Crystal  Space group  Case  Functional  Remark  Substitution energy [eV]
Ti2InN  P6_3/mmc, hexagonal  substitutional Be impurity at the In site, site fraction 1/8  DFT (r2SCAN)  -  0.9
Ti4Pt3  R-3, rhombohedral  substitutional Mo impurity at the Ti site (site 2 of 3), site fraction 1/16  hybrid DFT (HSE06)  -  0.0
Co2AlSi2  P-3m1  Sn substituting for Si, 1 in 18  DFT-PBEsol  -  1.5
Pt3Ni5  Cmmm, orthorhombic  substitutional Pd impurity at the Pt site (next to 8 Ni and 4 Pt), site fraction 1/12  PET-OMat-S (machine-learned potential)  -  0.2
orthorhombic silicon disulfide  Ibam, orthorhombic  substitutional Ir impurity at the Si site, site fraction 1/16  r2SCAN+rVV10  -  3.5
CdSn2Te3  I4/mmm, tetragonal  substitutional Ge impurity at the Sn site, site fraction 1/10  hybrid DFT (HSE06)  -  0.5
BaPdRhGe2  I-4m2  In substituting for Pd, 1 in 5  DFT (r2SCAN)  -  1.6
plutonium(III) oxysulfide  P-3m1, trigonal  substitutional P impurity at the S site, site fraction 1/6  BEEF-vdW  doubtful: it includes the strain energy of another functional's geometry  1.6